Q: What does r²SCAN give for Al3BC (space group No. 194)?
A: The energy of formation is -0.19 eV per atom.

Q: What does r²SCAN give for gadolinium metaborate (space group No. 12)?
A: The energy of formation is -2.88 eV per atom.

Task: estimate the r²SCAN result for DyInPt (space group No. 189).
Answer: energy of formation -1.15 eV per atom

Q: What does r²SCAN give for Cu5NaS8V2 (space group No. 111)?
A: The energy of formation is -0.80 eV per atom.

Task: estimate the r2SCAN+rVV10 result for Ge3Ir2S3 (space group R-3).
Answer: energy of formation -0.50 eV per atom

Task: estimate the r²SCAN result for CsGe4NdNi4 (space group No. 123).
Answer: energy of formation -0.40 eV per atom

Q: What does r²SCAN give for ZrNbO3N (space group P-1)?
A: The energy of formation is -2.83 eV per atom.

Q: What does vdW-DF3-opt2 give for GeNa2Pt2 (space group No. 15)?
A: The energy of formation is -0.42 eV per atom.

When MoSi2 (I4/mmm) is measured, the formation enthalpy is -31 kcal/mol (298 K).
Q: What does r²SCAN give for MoSi2 (space group Cccm)?
A: The energy of formation is -0.45 eV per atom.

Q: What does r2SCAN+rVV10 give for TiOS (space group P213)?
A: The energy of formation is -2.37 eV per atom.

Task: estimate the r2SCAN+U result for CuOTl (space group No. 88).
Answer: energy of formation -0.62 eV per atom

Task: estimate the r2SCAN+rVV10 result for CsDyTe3Zn (space group No. 63).
Answer: energy of formation -1.31 eV per atom